DFT results

Compound	System	Functional	Remark	Apparent activation barrier, referenced to the gas-phase reactant [eV]
H loss from adsorbed H$_{2}$O to give OH* and H* on Ru(10$\bar{1}$5) after preadsorption of 1.8 C5H5 per nm²	1.69 nm² surface supercell	rev-vdW-DF2	this method missed its lab check on clean surfaces' barriers; any barrier to entering the layer is left out	-0.06
MoF$_{6}$* → MoF$_{5}$* + F* on Mo(321) already carrying 7.2 × 10¹⁴ CO/cm²	1.11 nm² surface supercell	RPBE//rev-vdW-DF2	the layer rearranges into a higher form than its reference, and a lower one may exist	-0.02
the reaction Rh(CH2CHCHCH2)(Cp)* → Rh(CH2CHCHCH)(Cp)* + H* on Rh(111) precovered with 12.7 H per nm²	1.57 nm² cell	rev-vdW-DF2	this method missed its lab check on clean surfaces' barriers	-0.81